crystal; system; theory; remark; Zn 1s binding energy shift in the initial-state approximation, relative to the Zn mean in the pristine film [eV]; initial-state Zn 1s core-level binding energy shift relative to the same atom in the defect-free structure [eV]
a-InGaZnO (In:Ga:Zn = 1:1:4); "Zn atom (bonded to 5 O; 2.65 Å from the defect) at interstitial H (charge +1; as a hydroxyl; nearest metals Zn at 2.4 Å, Zn at 2.4 Å, Zn at 2.5 Å, Zn at 2.7 Å and In at 2.7 Å)"; r²SCAN; "not checked against measurements; a learned potential made the glass; without the cell's charged background, about 0.2 eV higher per unit of positive charge; with the core hole its sign may differ"; -0.35; -0.12
indium zinc oxide (amorphous, 1 In per 1 Zn); "Zn atom (bonded to 4 O; to 5 O without the defect; 3.10 Å from the defect) at interstitial H (charge -1; as a hydroxyl; nearest metals Zn at 2.3 Å, In at 2.5 Å, Zn at 2.5 Å, Zn at 2.7 Å and In at 3.0 Å)"; r²SCAN; "not checked against measurements; a learned potential made the glass; it may ionize in a larger cell; metals trap two of the electrons, and in HSE06 such forms are almost never as stable as charge +1; includes a lasting rearrangement of the glass; without the cell's charged background, about 0.2 eV higher per unit of positive charge; with the core hole its sign may differ"; 0.50; 0.86
gallium zinc oxide (amorphous, 1 Ga per 1 Zn); "Zn atom (bonded to 4 O; 3.79 Å from the defect) at an O vacancy holding one H (charge +1; as H on metal; the missing O was bonded to 1 Ga and 3 Zn; nearest metals Zn at 1.7 Å, Zn at 2.0 Å, Ga at 2.1 Å, Zn at 2.9 Å and Ga at 3.4 Å)"; r²SCAN; "not checked against measurements; a learned potential made the glass; without the cell's charged background, about 0.2 eV higher per unit of positive charge; with the core hole its sign may differ"; 0.49; 0.15
a-InGaZnO (In:Ga:Zn = 3:2:1); "Zn atom (bonded to 5 O; 3.85 Å from the defect) at an O vacancy holding two H (charge +2; as one H on metal and a hydroxyl; the missing O was bonded to 2 In and 1 Ga; nearest metals In at 2.0 Å, In at 2.1 Å, Ga at 2.8 Å, Ga at 3.0 Å and Ga at 3.4 Å)"; r²SCAN; "not checked against measurements; a learned potential made the glass; without the cell's charged background, about 0.2 eV higher per unit of positive charge; with the core hole its sign may differ"; -0.03; 0.11
a-InGaZnO (In:Ga:Zn = 5:1:6); "Zn atom (bonded to 4 O; 3.48 Å from the defect) at an O vacancy holding two H (charge 0; as one H on metal and a hydroxyl; the missing O was bonded to 2 In and 1 Ga; nearest metals Ga at 1.9 Å, In at 2.3 Å, In at 2.5 Å, Zn at 3.2 Å and Zn at 3.8 Å)"; r²SCAN; "not checked against measurements; a learned potential made the glass; it may ionize in a larger cell; with the core hole its sign may differ"; -0.10; 0.11
a-InGaZnO (In:Ga:Zn = 1:3:6); "Zn atom (neighbours O at 1.94, 1.97 and 2.05 Å; H at 1.62 Å; nearest metal Ga at 3.10 Å; 1.62 Å from the defect) at an O vacancy with one H 3.6 Å away (charge -1; as H on metal; the missing O was bonded to 4 Zn; the metals nearest to the vacant site are Zn at 1.6 Å, In at 1.6 Å, Zn at 1.9 Å, Zn at 3.3 Å and Zn at 3.5 Å)"; r²SCAN; "not checked against measurements; a learned potential made the glass; metals trap two of the electrons, and in HSE06 such forms are almost never as stable as charge +1; without the cell's charged background, about 0.2 eV higher per unit of positive charge; with the core hole its sign may differ"; 0.17; 0.38
indium zinc oxide (amorphous, 1 In per 5 Zn); "Zn atom (bonded to 4 O; 3.90 Å from the defect) at an O vacancy with one H 4.0 Å away (charge -1; as H on metal; the missing O was bonded to 4 Zn; the metals nearest to the vacant site are In at 1.9 Å, Zn at 2.0 Å, Zn at 2.0 Å, Zn at 2.0 Å and In at 3.2 Å)"; r²SCAN; "not checked against measurements; a learned potential made the glass; it may ionize in a larger cell; metals trap two of the electrons, and in HSE06 such forms are almost never as stable as charge +1; without the cell's charged background, about 0.2 eV higher per unit of positive charge; with the core hole its sign may differ"; 0.02; -0.34
gallium zinc oxide (amorphous, 1 Ga per 5 Zn); "Zn atom (bonded to 4 O; 3.43 Å from the defect) at an O vacancy (charge 0; the missing O was bonded to 1 Ga and 3 Zn; nearest metals Zn at 1.4 Å, Zn at 1.8 Å, Zn at 1.9 Å, Ga at 3.0 Å and Zn at 3.4 Å)"; r²SCAN; "not checked against measurements; a learned potential made the glass; includes a lasting rearrangement of the glass; with the core hole its sign may differ"; -0.39; -0.23